Computed values

Task: estimate the r2SCAN+rVV10 result for a configurationally random alloy of AlN0.036Sb0.964 in F-43m, no. 216.
Answer: alloy mixing energy E_mix 50.9 meV atom⁻¹, regular solution parameter Ω 2.905 eV per shared site, ρ 4.27 g/cc and excess volume relative to Vegard's law -0.4 %

Task: estimate the r²SCAN result for a configurationally random alloy of Y0.5La0.5NbO4 in C2/c, no. 15.
Answer: alloy mixing energy E_mix 10.2 meV atom⁻¹, regular solution parameter Ω 0.244 eV per shared site, ρ 5.71 g/cc and excess volume relative to Vegard's law 0.0 %